Calculations on C7H16N2O4 in P21, No. 4 with r²SCAN+rVV10 yield an electron density of states mass of 4.4 m_e, an effective density of conduction states at 300 K of 2.3e+20 per cm³, a distance to the next conduction band of 0.10 eV, a hole mass of 14 m_e, a hole density of states mass of 9.5 m_e and an effective density of valence states at 300 K of 7.4e+20 per cm³.